- Hf7Sb2As2 [Imm2]: DFT-r2SCAN states at Fermi level with spin-orbit coupling 0.63 per eV per atom